Cd5ZnS6 (P3m1), ε_biax = +1% in the (0001) plane
functional: CHGNet 0.3.0 (machine-learned potential)
strain energy: 0.831 meV/atom
mean biaxial stress (tension positive): 0.546 GPa